Calculated properties

[B3LYP-D4/C-PCM with no outer waters] [MoO3(C6H5O3)(OH)]²⁻ in aqueous solution, distorted octahedral, singlet, ligand bound by 1 carbonyl O and 1 phenolic O; ligand, in any protonation state: maltolate: computed Mo–O(phenol) bond length = 2.211 Å, bond length from Mo to the ligand's carbonyl O = 2.408 Å, shortest bond length from Mo to oxo = 1.751 Å, maximum Mo=O distance = 1.770 Å, Mo–O(hydroxide) bond distance = 2.094 Å